compound & symmetry & case & theory & result \\
\hline
cubic Pb1 S4 Sn3 & No. 221 & - & LDA & modulus of rigidity (Hill average) 34.15 GPa; Hill-averaged Young's modulus 87.66 GPa; Hill-averaged Poisson ratio 0.283; polycrystalline longitudinal elastic wave velocity v_l 4.308 km/s; transverse wave speed c_T in a polycrystalline solid 2.369 km/s; Debye temperature derived from elastic moduli 274.1 K \\
(100) orthorhombic ordered RuGe₀.₅Si₀.₅ surface & No. 31 & thickness t = 8.9 Å & PBEsol & work function φ 4.6 eV \\
hexagonal Bi1 C2 V1 & No. 186 & two-dimensional (2D) nanosheet, 1-layer-thick film & PBE+D3(BJ) & calculated energy gap 0.7 eV \\
TiSiC2 & P3m1 & neutral Si vacancy (site 3 of 4), 48-atom cell & PBEsol & average outward displacement of the defect's nearest neighbors 0.425 Å; greatest distance moved by any host atom 0.536 Å \\